Calculated properties

- hexagonal PtCu4In in P-6m2, #187: MACE-MPA-0 (machine-learned potential) elastic stiffness c11 137.8 GPa, elastic stiffness c12 200.0 GPa, elastic stiffness c13 57.91 GPa, elastic stiffness c33 246.0 GPa, elastic stiffness c44 5.35 GPa
- rhombohedral BiGaTe3 in R3m, #160: PET-OMAD-S (machine-learned potential) elastic stiffness c11 48.95 GPa, elastic stiffness c12 40.32 GPa, elastic stiffness c13 43.37 GPa, elastic stiffness c33 64.59 GPa, elastic stiffness c44 -27.31 GPa
- scheelite LuNbO4: GGA-PBEsol (remark: doubtful: the cell is unstable against strain in DFT) elastic stiffness c11 281.9 GPa, elastic stiffness c12 131.0 GPa, elastic stiffness c13 73.01 GPa, elastic stiffness c33 229.4 GPa, elastic stiffness c44 32.93 GPa
- tetragonal Ca2Cu5Al2 in P4/mmm, #123: PET-OMAD-S (machine-learned potential) elastic stiffness c11 90.18 GPa, elastic stiffness c12 59.64 GPa, elastic stiffness c13 59.51 GPa, elastic stiffness c33 102.0 GPa, elastic stiffness c44 -241.6 GPa
- tetragonal MgInSnP in P4mm, #99: SevenNet-l3i5 (machine-learned potential) elastic stiffness c11 43.35 GPa, elastic stiffness c12 29.83 GPa, elastic stiffness c13 15.18 GPa, elastic stiffness c33 22.85 GPa, elastic stiffness c44 -14.01 GPa
- hexagonal Mo3Co2Ni in P-6m2, #187, on the lattice of Mo3Ru2Ni: PET-OMat-S (machine-learned potential) elastic stiffness c11 199.2 GPa, elastic stiffness c12 203.3 GPa, elastic stiffness c13 106.1 GPa, elastic stiffness c33 215.1 GPa, elastic stiffness c44 58.63 GPa
- AuHg4 in I4/m: SevenNet-l3i5 (machine-learned potential) elastic stiffness c11 20.79 GPa, elastic stiffness c12 19.73 GPa, elastic stiffness c13 3.15 GPa, elastic stiffness c33 13.55 GPa, elastic stiffness c44 -3.85 GPa
- tetragonal Zn8In in I4/mmm, #139: PET-OMat-S (machine-learned potential) elastic stiffness c11 50.52 GPa, elastic stiffness c12 82.78 GPa, elastic stiffness c13 37.57 GPa, elastic stiffness c33 94.52 GPa, elastic stiffness c44 -17.04 GPa